Simulation summary

Q: What does r2SCAN+rVV10 give for VMoSe₂Te₂ in P3m1, no. 156 (remark: doubtful: it includes the strain energy of another functional's geometry)?
A: The enthalpy of formation is -0.6 eV per atom.

Task: estimate the SevenNet-0 (machine-learned potential) result for Sr₂ZrIrO₆ in P4/mmm, no. 123.
Answer: isotropic shear modulus μ (Hill approximation) 61.98 GPa, polycrystalline Young's modulus (Hill) 163.7 GPa, elastic stiffness constant C11 263.6 GPa, elastic stiffness constant C12 92.96 GPa, elastic stiffness constant C13 90.42 GPa and elastic stiffness constant C33 294.6 GPa

Q: What does MACE-MPA-0 (machine-learned potential) give for NiCuIn4 in I422?
A: The enthalpy of formation is -0.1 eV per atom.

Task: estimate the MACE-MPA-0 (machine-learned potential) result for TiSiC₂ in R3m, no. 160 (uniaxially strained by +0.8% along [112̄0]).
Answer: ΔE vs. the undeformed cell 0.350 meV/atom and uniaxial stress σ (positive in tension) 1.205 GPa

Q: What does DFT (PBEsol) give for ThCo₂Sn₂ in P4/nmm, no. 129 (ferromagnetic)?
A: The enthalpy of formation is -0.4 eV per atom.

Measurements on unstrained CsBi2 (Fd-3m) find a band gap of 0 eV (a metal, no gap).
Q: What does DFT-LDA give for Laves phase CsBi2 in Fd-3m (on the lattice of RbBi2)?
A: The calculated bandgap is 0.0 eV.

Q: What does DFT-LDA give for TiSnS3Se in P3m1?
A: The DOS within ~0.2 eV of E_F is 0.639 states/eV per atom and the max. atomic spin moment m_s is 0.000 μ_B.

Task: estimate the MACE-MPA-0+D3(BJ) (machine-learned potential) result for ScSbSe₂Te in R3m, no. 160 (uniaxially strained by +1.5% along [11̄00]).
Answer: ΔE vs. the undeformed cell 0.910 meV/atom and uniaxial stress σ (positive in tension) 0.745 GPa